crystal, symmetry, system, theory, remark, result
LaYGa2Al2, P-3m1, "(11-20) surface, 8.6 Å film", DFT (r2SCAN), -, work function φ 4.0 eV
(010)-oriented orthorhombic BiInSe3 surface, "Pnma, #62", d_slab = 6.1 Å, hybrid DFT (HSE06), -, valence band maximum below the vacuum level 6.0 eV
tetragonal Ti2Te, "I4/mmm, #139", -, DFT (r2SCAN), -, lattice constant a 3.536 Å; lattice constant c 8.754 Å; calculated density 6.777 g/cm³; average distance from each atom to its closest neighbor 2.889 Å; shortest interatomic distance 2.884 Å
orthorhombic BaSrRu2O6, "Imm2, #44", -, hybrid DFT (HSE06), -, net magnetic moment μ 0.4 μB/atom
(110)-oriented tetragonal SnGe3 surface, "I-42d, #122", "hydrogen-terminated film, 6.3 Å thick", r2SCAN+D3(BJ)+SOC, -, calculated minimum vertical band gap 1.668 eV
tetragonal SrAgAlGa5, "P4mm, #99", -, rMS-RPBEl, doubtful: the cell and its end members may not have kept one structure, "energy of mixing ΔE_mix (reference states: SrAgAl6 and SrAgGa6, both in space group P4/mmm) 20.57 meV/atom"
Ag2HgSiS3Te, Cm, -, DFT (r2SCAN), -, calculated minimum vertical band gap 0.731 eV
(001)-oriented orthorhombic LaRhSi2 surface, "Cmcm, #63", d_slab = 8.4 Å, rev-vdW-DF2, -, work function φ 4.1 eV